Computed values

## Nb diffusion along the coincident-site Cu(111)/Si3N4(0001) heterointerface (β-Si3N4), matched at 9:1 surface cells, rotated by 0°, Si3N4 strained by -0.3% and -0.3%
RPBE results
remark: the same calculation in r2SCAN missed its lab check; an idealized interface
energy of the substitutional Nb above the most stable state of Nb there: 0.03 eV
energy of the pair of substitutional Nb and a vacancy on Cu sites above the most stable state of Nb there: 0.00 eV
energy of the Nb interstitial or interstitialcy above the most stable state of Nb there: 0.26 eV

## Nb diffusion along the symmetric tilt grain boundary of hcp Ru with boundary plane (10-11) and tilt axis [1-210]
DFT (PBEsol) results
remark: the same calculation in r2SCAN missed its lab check
energy of the substitutional Nb above the most stable state of Nb there: 0.00 eV
energy of the pair of substitutional Nb and a vacancy on Ru sites above the most stable state of Nb there: 2.07 eV